Simulation summary

Q: What does rev-vdW-DF2 give for subsurface interstitial O under the Ru(10-11) surface (the most weakly bound atom of an adsorbed layer of 10.6 O atoms/nm² (7 per cell), with the others left on the surface, most stable site up to 2.15 Å deep) (remark: a host atom moved far off its site)?
A: The lowest of the three vibrational frequencies of O (host atoms fixed) is 420 cm^-1, the middle of the three vibrational frequencies of O (host atoms fixed) is 475 cm^-1 and the highest of three vibrational eigenfrequencies with only the O atom free to move is 542 cm^-1.

Task: estimate the DFT-r2SCAN result for an extra O atom in amorphous Ni50Zr50 (in one cell, at the most stable site, with nearby atoms Zr 2.25, Zr 2.32, Zr 2.33, Zr 2.33, Zr 2.33, Zr 2.35 Å away) (remark: a most stable site has a host atom moved to another place, and a lower one may have been missed; a learned potential made the glass).
Answer: lowest of the three O vibrational frequencies with host atoms fixed 326 cm^-1, O vibrational frequency (host atoms fixed, middle of three modes) 346 cm^-1 and vibration frequency of the stiffest of the three oxygen modes in a static host 379 cm^-1